{"formula": "Bi/H/Si(100)-(2×1) (single Bi adatom, one H per dimer atom)", "xc": "r²SCAN+rVV10", "minimum adatom–H distance at the TS of the lowest-barrier hop [Å]": 2.01, "height h at the TS of the most favorable hop, above the top atom of the clean surface [Å]": 0.56, "atoms-in-molecules (AIM) charge at the saddle point of the minimum-barrier hop [e]": 0.15, "magnitude of the adatom's Hirshfeld magnetic moment (spin only) at the easiest hop's transition state [μB]": 0.20}
{"formula": "a single Re adatom on diamond(111), with one H on each top C atom", "xc": "r²SCAN+rVV10", "remark": "the adatom is metastable, as it's lower once it enters or rearranges the surface; it has partly or wholly broken a bond of the surface", "nearest-neighbor H distance at the lowest-energy site [Å]": 1.65, "perpendicular height over the clean surface's highest atom, in the most favorable site [Å]": 0.97, "Bader charge at the lowest-energy site [e]": 0.57, "absolute Hirshfeld spin moment of the adatom at its most stable site [μB]": 2.81}